DFT results

Crystal, Space group, Case, Functional, Remark, Result
4H-silicon carbide, -, "Sc atom occupying a Si lattice site adjacent to H at an interstitial site (Sc_Si–H_i), 4H polytype, charge -2, Cs symmetry, local vibrational mode: the 3rd highest of 3", r2SCAN, -, "mode kinetic energy fraction on the defect H 0.90; squared amplitude of the normalised mass-weighted eigenvector on a C atom 2.24 Å from the defect H, larger of 2 such values 0.03; kinetic energy fraction of the mode localized on the smaller contributor of the 2 C neighbors at 2.24 Å from the defect H 0.03; inclination to the c axis of the motion of the hydrogen atom in the defect 90 deg"
α-quartz silica, -, "As atom occupying a Si lattice site adjacent to a C atom occupying an O lattice site (AsSi–CO), charge 0, C1 symmetry, local vibrational mode: the 2nd highest of 2, an asymmetric Si-C-As stretch, in a phonon gap", r2SCAN, may lie within the host's longitudinal optical band, mode kinetic energy fraction on the defect C 0.69; kinetic energy fraction of the mode localized on a Si neighbor at 1.85 Å from the defect C 0.12; mode kinetic energy fraction on O at 1.36 Å from the defect's C 0.02; inclination to the c axis of the motion of the carbon atom in the defect 68 deg
cubic indium oxide, -, "Ga atom occupying an In lattice site adjacent to H at an interstitial site (Ga_In–H_i), charge +1, C1 symmetry, local vibrational mode: the 3rd highest of 4, a bend or wag of H across its bond to O", r2SCAN, -, mode kinetic energy fraction on the defect H 0.94; mode kinetic energy fraction on O at 0.98 Å from the defect's H 0.04; displacement angle θ relative to ⟨110⟩ (defect H) 4 deg
diamond cubic silicon, -, "H at an interstitial site adjacent to O at an interstitial site (H_i–O_i), charge +1, Cs symmetry, local vibrational mode: the 4th highest of 4", r2SCAN, -, kinetic energy fraction of the mode localized on a Si neighbor at 1.66 Å from the defect O 0.41; kinetic energy fraction of the mode localized on a Si neighbor at 1.58 Å from the defect H 0.35; mode kinetic energy fraction on the defect O 0.21; displacement angle θ relative to ⟨111⟩ (defect O) 3 deg
corundum (alumina), -, "N atom occupying an O lattice site (NO), charge +3, C1 symmetry, local vibrational mode: the only one", r2SCAN, the structure may be metastable in r2SCAN; may lie within the host's longitudinal optical band, mode kinetic energy fraction on the defect N 0.55; mode kinetic energy fraction on O at 1.48 Å from the defect's N 0.20; mode kinetic energy fraction on O at 1.51 Å from the defect's N 0.10; inclination to the c axis of the motion of the nitrogen atom in the defect 14 deg
anatase TiO2, I41/amd, "vacancy of Ti next to interstitial H, charge -3, C1 symmetry, local vibrational mode: the highest of 2, mainly a stretch of O-H", r2SCAN, -, mode kinetic energy fraction on the defect H 0.94; mode kinetic energy fraction on O at 0.99 Å from the defect's H 0.06; inclination to the c axis of the motion of the hydrogen atom in the defect 62 deg
hexagonal gallium nitride, -, "N interstitial (N_i), charge -1, Cs symmetry, local vibrational mode: the 3rd highest of 5", r2SCAN, -, "mode kinetic energy fraction on the defect N 0.86; squared amplitude of the normalised mass-weighted eigenvector on a Ga atom 1.84 Å from the defect N, larger of 2 such values 0.04; kinetic energy fraction of the mode localized on the smaller contributor of the 2 Ga neighbors at 1.84 Å from the defect N 0.04; inclination to the c axis of the motion of the nitrogen atom in the defect 90 deg"
monoclinic HfO2, P21/c, "interstitial N, charge +3, C1 symmetry, local vibrational mode: the 3rd highest of 3", r2SCAN, -, mode kinetic energy fraction on O at 1.26 Å from the defect's N 0.45; mode kinetic energy fraction on O at 1.28 Å from the defect's N 0.42; mode kinetic energy fraction on the defect N 0.10